Crystal & Space group & Method & Computed band gap with spin-orbit coupling [eV] \\
\hline
CaPt$_{3}$In$_{2}$ & No. 191 & r2SCAN meta-GGA & 0.00 \\
Ta2Co3Ge & P63/mmc & r2SCAN meta-GGA & 0.00 \\